Calculated properties

crystal  system  theory  median free path (heat carriers) [nm]  median speed (heat carriers) [km/s]  median lifetime (heat carriers) [ps]
wurtz-stannite CdCu<sub>2</sub>Se<sub>4</sub>Si  temp. 300 K  r2SCAN  140  1.9  59